DFT results

Task: estimate the DFT (r2SCAN) result for strontium indium rhodium oxide (Sr2InRhO6) [Fm-3m, No. 225].
Answer: formation enthalpy -1.99 eV per atom

Q: What does DFT (r2SCAN) give for thallium lead magnesium oxide (Tl2PbMgO6) [R3, No. 146]?
A: The electron DOS effective mass is 0.14 m_e, the N_c at room temperature is 1.3e+18 per cm³, the E_CB2 − E_CB1 is 3.26 eV, the hole eff. mass is 3.5 m_e, the density-of-states mass m_d* for holes is 7.6 m_e and the valence-band effective DOS at room temperature is 5.2e+20 per cm³.

Task: estimate the r2SCAN+U result for magnesium indium molybdenum oxide (MgInMoO4) [Imma, No. 74].
Answer: electric field gradient V_zz at Mg -0.35 ×10²¹ V/m², EFG asymmetry (Mg) 0.22, absolute value of the nuclear quadrupole coupling constant of magnesium 1.67 MHz, max. NQR freq. (Mg) 0.495 MHz, electric field gradient V_zz at In -2.69 ×10²¹ V/m² and EFG asymmetry (In) 0.34

Task: estimate the DFT (r2SCAN) result for palladium gold boride (Pd3AuB) [Amm2, No. 38].
Answer: theoretical band gap 0.00 eV